DFT results

## reduced-density amorphous InGaZnO₄ (ρ = 5.24 g cm⁻³), In atom (neighbours O at 2.07, 2.08, 2.16 and 2.18 Å; nearest metal In at 3.15 Å; 1.9 Å from the defect) at an O vacancy (charge +1; the missing O was bonded to 2 In and 1 Ga; nearest metals In at 1.9 Å, In at 2.0 Å, Ga at 2.1 Å, Ga at 2.9 Å and In at 3.5 Å)
DFT-r2SCAN results
remark: a learned potential made the glass; this form is never the stable one in HSE06
net s spin on the atom (in its PAW sphere): 0.034 electrons
net p spin on the atom (in its PAW sphere): 0.044 electrons
net d spin on the atom (in its PAW sphere): 0.016 electrons